{"compound": "Mn diffusion along the Σ13 (510)[001] symmetric tilt grain boundary in fcc Cu", "method": "RPBE", "remark": "the same calculation in r2SCAN missed its lab check", "ΔE_seg (reference: most stable solute site in bulk Cu, negative = segregation favored) [eV]": -0.39}